Calculated properties

DFT-PBEsol predicts that CdSnO$_{3}$ [R-3] (at p = 10 GPa) has an effective mass of electrons of 0.19 m_e.
SCAN gives Zr$_{2}$Ta$_{2}$Ge$_{3}$ [C2/m] a density of states N(E) averaged over approximately E$_{F}$ ± 0.2 eV of 0.402 states/eV per atom.